Crystal, Symmetry, Functional, Result
hexagonal Sr2CaAg6, "P6/mmm, no. 191", r2SCAN, Sr 4d partial density of states at the Fermi level per eV per Sr atom 0.45; Ca 3d partial density of states at the Fermi level per eV per Ca atom 0.34; Ag 4d partial density of states at the Fermi level per eV per Ag atom 0.026
hexagonal Ba5Ga5Pb, "P-6m2, no. 187", r2SCAN, bare conduction-electron plasma energy Ep 2.42 eV; minimum Drude plasma frequency over polarization directions 1.91 eV; energy of the lowest-lying plasmon 10.02 eV; solar absorptance at zero transmittance 49 %; light transmittance τv of a 10 nm layer 25 %; spectral width of the hyperbolic regime 0.00 eV
C14H14N2O2S, P-1, r²SCAN+rVV10 shifted to the HSE06 gap, RI (long-wavelength limit) 1.86; optical dielectric constant 3.45; refractive index at 589 nm 1.95; birefringence Δn at long wavelengths 0.470; 589 nm birefringence 0.607; Abbe no. 11
RbKNbBr6, P-31c, r²SCAN+rVV10, electron occupation of the 4p subshell per rubidium atom 6.0; barycentre of the filled part of the Rb 4p band referenced to the valence band edge Ev -10.94 eV; electron occupation of the 3p subshell per potassium atom 6.0; barycentre of the filled part of the K 3p band referenced to the valence band edge Ev -13.61 eV; electron occupation of the 4d subshell per niobium atom 3.6; electron occupation of the 4p subshell per bromine atom 5.4
Na2Cr2SnSe6, C2/m, r2SCAN, density of states effective mass for electrons 2.3 m0; 300 K effective density of conduction-band states NC 8.7e+19 per cm³; energy of the next same-spin conduction band above the lowest conduction band 0.00 eV; effective mass of holes 1.0 m0; valence-band density-of-states effective mass 2.1 m0; effective valence band density of states (300 K) 7.7e+19 per cm³
cubic Pd2ZnAl, "Fm-3m, no. 225", r2SCAN, interband contribution to ε2 at 0.5 eV 8.2; interband contribution to ε2 at 0.75 eV 3.0; interband contribution to ε2 at 1 eV 1.8; interband contribution to ε2 at 1.25 eV 1.3; interband contribution to ε2 at 1.5 eV 1.1; interband contribution to ε2 at 2 eV 2.5
monoclinic BiZr2Se6, "C2/m, no. 12", r²SCAN+rVV10, volume 27 Å^3/atom
triclinic HgRuF6, "P-1, no. 2", r2SCAN, magnetisation μ0M 0.20 T
monoclinic FrHS2O6F2, "C2/c, no. 15", r²SCAN + spin-orbit coupling, r2SCAN band gap with spin-orbit coupling 6.42 eV
orthorhombic Bi3NF6, "Pbcm, no. 57", HSE06, theoretical smallest direct gap 3.99 eV; theoretical SOC-corrected band gap 3.61 eV; theoretical spin-orbit-corrected direct band-gap energy 3.65 eV
monoclinic Ba2Pt2Ga, "C2/c, no. 15", r2SCAN, formation energy -0.8 eV per atom
monoclinic MnCrSnCl6, "Cc, no. 9", r²SCAN+U+rVV10, electron occupation of the 3d subshell per manganese atom 5.2; barycentre of the filled part of the Mn 3d band referenced to the valence band edge Ev -4.12 eV; electron occupation of the 3d subshell per chromium atom 4.6; barycentre of the filled part of the Cr 3d band referenced to the valence band edge Ev -1.92 eV; electron occupation of the 5s subshell per tin atom 1.9; barycentre of the filled part of the Sn 5s band referenced to the valence band edge Ev -5.54 eV